Calculated properties

Compound  Space group  Case  Method  Remark  Result  experiment
rhombohedral indium gallium oxide In$_{3}$GaO$_{6}$  R$\bar{3}$  12% unlike-species pairs, R$\bar{3}$ ordering  PBE+D3(BJ)  doubtful: it includes the strain energy of another functional's geometry  ΔE$_{f}$ -1.60 eV atom⁻¹  -
cubic zinc(II) sulfide  -  biaxial ε$_{∥}$ = +2.4%, (001) plane  r2SCAN  -  calculated lowest direct bandgap 2.315 eV  unstrained ZnS (sphalerite, F-43m): band gap = 3.54 eV (298 K)
orthorhombic La$_{2}$Ti$_{2}$O$_{7}$ (lanthanum dititanate)  Cmc2$_{1}$  biaxial ε$_{∥}$ = +3%, (001) plane  PBEsol  doubtful  reciprocal of the direction-averaged inverse hole effective mass 1.105 m_e  -
Hg5SeTe4  I-4  -  PBEsol  -  mean atomic volume 33.4 Å³ per atom  -
monoclinic gallium aluminum oxide GaAlO$_{3}$  P2$_{1}$  +0.75% [100] uniaxial strain  GLLB-SC  -  average electron effective mass 0.47 m_e  -
tetragonal Cd$_{2}$TeSe  P4/mmm  -  rev-vdW-DF2  -  ρ 6.964 g cm⁻³; ⟨d$_{NN}$⟩ 2.946 Å; lattice parameter along the a axis 4.167 Å; c 5.925 Å; average distance from the Cd site to its 6 nearest neighbors 2.952 Å  -
NaMn2SnF9  C2/c  -  r2SCAN  -  maximum site-projected spin moment 3.820 μ_B  -
InOCl (indium oxide chloride)  -  freestanding sheet, strained +1.2% along both in-plane axes  optB88-vdW  -  lowest q = 0 optical phonon frequency ν$_{opt}$ (minus sign if imaginary) 60.72 cm^-1  -
hexagonal Rb$_{2}$Te (dirubidium telluride)  P6$_{3}$/mmc  P = 1.5 GPa  vdW-DF-cx  -  reciprocal of the direction-averaged inverse hole effective mass 0.414 m_e  -
trigonal Re$_{2}$S$_{2}$SeTe  P3m1  -  PBE+D3(BJ)  -  near-Fermi-level density of states (DOS, window half-width ≈ 0.2 eV) 0.798 states/eV per atom  -
monoclinic Ni$_{8}$GeSi$_{7}$  Cm  -  LDA  doubtful: it includes the strain energy of another functional's geometry  ΔE$_{f}$ -0.54 eV atom⁻¹  -
orthorhombic GeZrTi$_{2}$O$_{8}$  Imm2  -  SevenNet-0 (machine-learned potential)  -  mean atomic volume 11.1 Å³ per atom  -
SnGeSTe  R3m  -  PBEsol  -  Hill-averaged shear modulus G$_{H}$ 27.19 GPa; Young's modulus E in the Hill approximation 67.31 GPa; elastic stiffness c11 93.19 GPa; elastic stiffness c12 25.10 GPa; elastic stiffness c13 27.80 GPa  -
cassiterite (stannic oxide)  -  P = 12 GPa  PBEsol  -  average electron effective mass 0.21 m_e  SnO2 (rutile, P42/mnm) at ambient pressure: electron mass = 0.24 m_e
orthorhombic niobium tungsten oxide NbWO$_{4}$  Cmmm  +0.75% [001] uniaxial strain  PBE  -  near-Fermi-level density of states (DOS, window half-width ≈ 0.2 eV) 0.504 states/eV per atom; energy difference ΔE with respect to the unstrained lattice 0.544 meV atom⁻¹; uniaxial stress σ (positive in tension) 2.301 GPa  -
rhombohedral scandium indium nitride Sc$_{3}$InN$_{4}$  R$\bar{3}$m  -  LDA  -  mean atomic volume 11.3 Å³ per atom  -